First-principles data

crystal	symmetry	system	theory	remark	result	observed
TaAl	P-6m2, no. 187	(11-20)-oriented surface, thickness t = 5.9 Å	DFT (r2SCAN)	-	electron work function 3.82 eV	-
Zn2Sn2As3P	C2	-	DFT (r2SCAN)	-	atomic volume 24.6 A^3/atom	-
Cu2WP2Cl2	Fmm2, no. 42	-	SevenNet-0+D3(BJ) (machine-learned potential)	-	atomic volume 21.9 A^3/atom	-
Cs2CdClF3	Immm, no. 71	-	PBE+D3(BJ)	-	formation energy per atom -2.47 eV/atom	-
InGaSbAs	R3m, no. 160	-	RPBE	-	total DOS at the Fermi energy 0.097 states/eV per atom	-
zinc-blende GaSb	F-43m	(110) surface, 10.8 Å film	hybrid DFT (HSE06)	-	ionisation energy 4.87 eV	ionisation energy = 4.76 eV (single crystal, (110) face, photoelectric threshold)
FeCoPdNi	Pmmm	-	DFT (PBEsol)	-	DOS near E_F (about ±0.4 eV) 0.809 states/eV per atom; spin polarisation near the Fermi level -56.46 %; largest atomic spin magnetic moment 2.850 μ_B	-
PtSeTe	P3m1, no. 156	-	DFT (PBE)	doubtful: it includes the strain energy of another functional's geometry	formation energy per atom -0.36 eV/atom	-